- hexagonal V<sub>4</sub>GaC<sub>2</sub>As (space group No. 187): r2SCAN absorption cross section per unit volume of a small sphere in water from 400 to 700 nm 13 μm²/μm³, absorption cross section per unit volume of a small sphere in water from 700 to 1350 nm 4.8 μm²/μm³
- tetragonal ScAsS (space group No. 129): r2SCAN absorption cross section per unit volume of a small sphere in water from 400 to 700 nm 16 μm²/μm³, absorption cross section per unit volume of a small sphere in water from 700 to 1350 nm 5.8 μm²/μm³
- HfRh5Ga4 (space group P4/mmm): r2SCAN absorption cross section per unit volume of a small sphere in water from 400 to 700 nm 15 μm²/μm³, absorption cross section per unit volume of a small sphere in water from 700 to 1350 nm 5.4 μm²/μm³
- orthorhombic RhPt<sub>3</sub>Al<sub>2</sub> (space group No. 26): r2SCAN absorption cross section per unit volume of a small sphere in water from 400 to 700 nm 16 μm²/μm³, absorption cross section per unit volume of a small sphere in water from 700 to 1350 nm 4.1 μm²/μm³
- tetragonal Sr<sub>2</sub>ScNi<sub>3</sub>As<sub>4</sub> (space group No. 115): r2SCAN absorption cross section per unit volume of a small sphere in water from 400 to 700 nm 15 μm²/μm³, absorption cross section per unit volume of a small sphere in water from 700 to 1350 nm 9.7 μm²/μm³
- tetragonal Th<sub>2</sub>AlH<sub>4</sub> (space group No. 140): r2SCAN absorption cross section per unit volume of a small sphere in water from 400 to 700 nm 20 μm²/μm³, absorption cross section per unit volume of a small sphere in water from 700 to 1350 nm 4.8 μm²/μm³
- Y3Ni7B2 (space group R-3m): r2SCAN absorption cross section per unit volume of a small sphere in water from 400 to 700 nm 16 μm²/μm³, absorption cross section per unit volume of a small sphere in water from 700 to 1350 nm 5.0 μm²/μm³
- hexagonal Ti<sub>3</sub>Ir<sub>2</sub>Ga<sub>3</sub> (space group No. 189): r2SCAN absorption cross section per unit volume of a small sphere in water from 400 to 700 nm 11 μm²/μm³, absorption cross section per unit volume of a small sphere in water from 700 to 1350 nm 3.2 μm²/μm³
- tetragonal Ca<sub>2</sub>MgNi<sub>4</sub>Ge<sub>3</sub> (space group No. 115): r2SCAN absorption cross section per unit volume of a small sphere in water from 400 to 700 nm 28 μm²/μm³, absorption cross section per unit volume of a small sphere in water from 700 to 1350 nm 6.0 μm²/μm³
- NiAl2 (space group I4/mmm): r2SCAN absorption cross section per unit volume of a small sphere in water from 400 to 700 nm 19 μm²/μm³, absorption cross section per unit volume of a small sphere in water from 700 to 1350 nm 7.0 μm²/μm³
- triclinic WRh<sub>4</sub>Pt<sub>4</sub> (space group No. 1): r2SCAN absorption cross section per unit volume of a small sphere in water from 400 to 700 nm 7.9 μm²/μm³, absorption cross section per unit volume of a small sphere in water from 700 to 1350 nm 2.1 μm²/μm³
- MgCu6Al6 (space group Immm): r2SCAN absorption cross section per unit volume of a small sphere in water from 400 to 700 nm 10 μm²/μm³, absorption cross section per unit volume of a small sphere in water from 700 to 1350 nm 3.5 μm²/μm³
- hexagonal Y<sub>3</sub>Pd<sub>2</sub>Sn<sub>3</sub> (space group No. 189): r2SCAN absorption cross section per unit volume of a small sphere in water from 400 to 700 nm 18 μm²/μm³, absorption cross section per unit volume of a small sphere in water from 700 to 1350 nm 4.9 μm²/μm³
- tetragonal Zr<sub>2</sub>CoAu (space group No. 123): r2SCAN absorption cross section per unit volume of a small sphere in water from 400 to 700 nm 17 μm²/μm³, absorption cross section per unit volume of a small sphere in water from 700 to 1350 nm 6.7 μm²/μm³
- Ta2Ge (space group Pnma): r2SCAN absorption cross section per unit volume of a small sphere in water from 400 to 700 nm 13 μm²/μm³, absorption cross section per unit volume of a small sphere in water from 700 to 1350 nm 4.3 μm²/μm³
- Ba2Au4Ge3As (space group P-4m2): r2SCAN absorption cross section per unit volume of a small sphere in water from 400 to 700 nm 21 μm²/μm³, absorption cross section per unit volume of a small sphere in water from 700 to 1350 nm 6.8 μm²/μm³
- monoclinic Mg<sub>5</sub>Ag<sub>5</sub>Ga<sub>2</sub> (space group No. 12): r2SCAN absorption cross section per unit volume of a small sphere in water from 400 to 700 nm 10 μm²/μm³, absorption cross section per unit volume of a small sphere in water from 700 to 1350 nm 2.8 μm²/μm³
- CaCrC (space group P4/nmm): r2SCAN+rVV10 absorption cross section per unit volume of a small sphere in water from 400 to 700 nm 23 μm²/μm³, absorption cross section per unit volume of a small sphere in water from 700 to 1350 nm 8.9 μm²/μm³
- trigonal NiCuSb<sub>2</sub> (space group No. 164): r2SCAN absorption cross section per unit volume of a small sphere in water from 400 to 700 nm 16 μm²/μm³, absorption cross section per unit volume of a small sphere in water from 700 to 1350 nm 3.1 μm²/μm³
- orthorhombic Cu<sub>2</sub>ZrGe (space group No. 63): r2SCAN absorption cross section per unit volume of a small sphere in water from 400 to 700 nm 13 μm²/μm³, absorption cross section per unit volume of a small sphere in water from 700 to 1350 nm 4.0 μm²/μm³
- monoclinic Hf<sub>4</sub>CTe<sub>5</sub> (space group No. 12): r2SCAN absorption cross section per unit volume of a small sphere in water from 400 to 700 nm 13 μm²/μm³, absorption cross section per unit volume of a small sphere in water from 700 to 1350 nm 7.3 μm²/μm³
- trigonal AgZn<sub>7</sub>Ga<sub>4</sub> (space group No. 164): r2SCAN absorption cross section per unit volume of a small sphere in water from 400 to 700 nm 4.9 μm²/μm³, absorption cross section per unit volume of a small sphere in water from 700 to 1350 nm 1.3 μm²/μm³
- Y6Pd5Cu (space group Cmmm): r2SCAN absorption cross section per unit volume of a small sphere in water from 400 to 700 nm 32 μm²/μm³, absorption cross section per unit volume of a small sphere in water from 700 to 1350 nm 8.6 μm²/μm³
- orthorhombic RuIr<sub>3</sub>Ga<sub>4</sub> (space group No. 47): r2SCAN absorption cross section per unit volume of a small sphere in water from 400 to 700 nm 15 μm²/μm³, absorption cross section per unit volume of a small sphere in water from 700 to 1350 nm 8.0 μm²/μm³
- Mn2RhSi (space group I-4m2): r2SCAN absorption cross section per unit volume of a small sphere in water from 400 to 700 nm 11 μm²/μm³, absorption cross section per unit volume of a small sphere in water from 700 to 1350 nm 3.7 μm²/μm³
- tetragonal Y<sub>2</sub>Pt<sub>2</sub>Ag (space group No. 127): r2SCAN absorption cross section per unit volume of a small sphere in water from 400 to 700 nm 21 μm²/μm³, absorption cross section per unit volume of a small sphere in water from 700 to 1350 nm 5.7 μm²/μm³
- tetragonal Y<sub>2</sub>Pt<sub>3</sub>AuAl<sub>4</sub> (space group No. 115): r2SCAN absorption cross section per unit volume of a small sphere in water from 400 to 700 nm 30 μm²/μm³, absorption cross section per unit volume of a small sphere in water from 700 to 1350 nm 5.1 μm²/μm³
- triclinic RhInGa<sub>3</sub> (space group No. 1): r2SCAN absorption cross section per unit volume of a small sphere in water from 400 to 700 nm 14 μm²/μm³, absorption cross section per unit volume of a small sphere in water from 700 to 1350 nm 3.8 μm²/μm³
- tetragonal Y<sub>5</sub>BSe<sub>4</sub> (space group No. 87): r2SCAN absorption cross section per unit volume of a small sphere in water from 400 to 700 nm 17 μm²/μm³, absorption cross section per unit volume of a small sphere in water from 700 to 1350 nm 17 μm²/μm³
- orthorhombic CaZn<sub>2</sub>GaAl (space group No. 44): r2SCAN absorption cross section per unit volume of a small sphere in water from 400 to 700 nm 13 μm²/μm³, absorption cross section per unit volume of a small sphere in water from 700 to 1350 nm 7.8 μm²/μm³
- orthorhombic La<sub>3</sub>Ir<sub>2</sub>Ga<sub>3</sub> (space group No. 63): r2SCAN absorption cross section per unit volume of a small sphere in water from 400 to 700 nm 16 μm²/μm³, absorption cross section per unit volume of a small sphere in water from 700 to 1350 nm 6.1 μm²/μm³
- AuSn4Te5 (space group I4/mmm): r2SCAN+rVV10 absorption cross section per unit volume of a small sphere in water from 400 to 700 nm 9.6 μm²/μm³, absorption cross section per unit volume of a small sphere in water from 700 to 1350 nm 2.0 μm²/μm³